Calculated properties

beta-Si3N4, defect pair of a vacant nitrogen site and a phosphorus dopant on a silicon site, charge +2, on the N site with 3 Si at 1.73 to 1.74 Å, atom: P with 3 N at 1.68 to 1.72 Å, part of the defect by r2SCAN ΔSCF (remark: such values missed their lab check, which had only other elements) -> P 2p binding energy minus that of phosphorus substituting for silicon in charge state +1 -1.00 eV, initial-state contribution to the P 2p core-level shift relative to substitutional P on the Si site in charge state +1 -0.52 eV, P 2p XPS shift due to final-state effects (referenced to phosphorus substituting for silicon in the +1 charge state) -0.48 eV
ZB InP, defect pair of a hydrogen interstitial and an oxygen dopant on a phosphorus site, charge +2, atom: P with 4 In at 2.51 to 2.61 Å, 2.9 Å from the defect by r2SCAN ΔSCF (remark: such values missed their lab check, which had only other elements; one k-point can split like atoms by about 0.3 eV) -> E_B(P 2p) − E_B(P 2p, perfect crystal) 0.62 eV, P 2p initial-state CLS vs. defect-free bulk 0.64 eV, core-hole screening component of the phosphorus 2p XPS chemical shift vs. the defect-free crystal -0.02 eV
quartz (SiO2) [P3221], defect pair of a phosphorus dopant on a silicon site and a carbon dopant on a silicon site, charge +1, atom: P with 4 O at 1.47 to 1.58 Å, part of the defect by HSE06 ΔSCF on r2SCAN geometries (remark: such values missed their lab check, which had only other elements) -> P 2p binding energy minus that of phosphorus substituting for silicon in charge state +1 -1.80 eV
4H-SiC, defect pair of a nitrogen interstitial and a phosphorus dopant on a carbon site, 4H polytype, charge 0, on the C site with 4 Si at 1.88 to 1.90 Å, atom: P with 4 Si at 2.13 to 2.16 Å, part of the defect by PBEsol ΔSCF on r2SCAN geometries (remark: such values missed their lab check, which had only other elements) -> P 2p binding energy minus that of phosphorus substituting for silicon in charge state +1 -3.33 eV
zinc-blende GaP [F-43m], phosphorus-on-gallium antisite defect, charge 0, atom: P with 3 Ga at 2.32 Å, 2.2 Å from the defect by PBEsol ΔSCF on r2SCAN geometries (remark: such values missed their lab check, which had only other elements) -> E_B(P 2p) − E_B(P 2p, perfect crystal) -0.77 eV
epi-GaP on (001) Si with no strain relaxation, P atom (bonded to 1 Si at 2.30 Å and 3 Ga at 2.36 to 2.41 Å; 1.3 Å into the GaP from the interface) in a stack by HSE06 ΔSCF (remark: atoms' shifts narrowly missed their lab check; one small model of the interface) -> P 2p chemical shift from the average binding energy in the bulk-like region of the GaP 0.14 eV
wurtzite GaN [P63mc], F on N's site next to P on N's site, charge 0, atom: P with 4 Ga at 2.22 to 2.28 Å, part of the defect by r2SCAN ΔSCF (remark: such values missed their lab check, which had only other elements) -> P 2p binding energy minus that of phosphorus substituting for gallium in charge state +2 -6.08 eV, initial-state contribution to the P 2p core-level shift relative to substitutional P on the Ga site in charge state +2 -5.54 eV, P 2p XPS shift due to final-state effects (referenced to phosphorus substituting for gallium in the +2 charge state) -0.54 eV
zinc-blende Si0.5Ge0.5, defect pair of a fluorine interstitial and a phosphorus dopant on a silicon site, an ordered alloy, charge 0, atom: P with 4 Ge at 2.37 to 2.45 Å and 1 F at 2.57 Å, part of the defect by PBEsol ΔSCF on r2SCAN geometries (remark: such values missed their lab check, which had only other elements; one k-point can split like atoms by about 0.3 eV) -> P 2p binding energy minus that of phosphorus substituting for germanium in charge state +1 -0.60 eV